Computed values

Within TPSS, Zr$_2$GaSb$_3$ (P-4m2) (remark: doubtful: it includes the strain energy of another functional's geometry) is found to have a formation energy of -0.64 eV per atom. LaRhNiGa$_2$ (I-4m2) was studied in rVV10, where its formation energy equals -0.62 eV per atom. Within r²SCAN, K$_2$Na$_2$ThS$_4$ (C2/m) is found to have a formation energy of -1.73 eV per atom. Within PBEsol, Pd3Cu2In (P-6m2) is found to have a formation energy of 0.10 eV per atom. CaAl2Se4 (I-4) was studied in r²SCAN+D3(BJ), where its formation energy equals -1.36 eV per atom. Rb$_2$Cd$_2$F$_4$BrCl (I4mm) was studied in r²SCAN+D4, where its formation energy equals -2.34 eV per atom. ReWSe2Te2 (P3m1) was studied in rVV10, where its formation energy equals -0.02 eV per atom. Cs$_2$RbRhF$_6$ (R-3) was studied in RPA@r²SCAN (remark: doubtful: it includes the strain energy of another functional's geometry), where its formation energy equals -2.57 eV per atom.